hexagonal hafnium monosilicide (P6_3/mmc) | r²SCAN-L (remark: doubtful: it includes the strain energy of another functional's geometry) | E − E(Cmcm): 565.3 meV atom⁻¹